ordered Ta₁.₈Nb₀.₂O₅ (I4̄) was studied in r2SCAN meta-GGA, where its largest frequency gap in the phonon band structure equals 8 cm-1. Al₄CdP₄Se (R3m) was studied in r2SCAN meta-GGA, where its largest frequency gap in the phonon band structure equals 14 cm-1. RuAgCa₂O₆ (R3) was studied in r2SCAN meta-GGA, where its largest frequency gap in the phonon band structure equals 18 cm-1.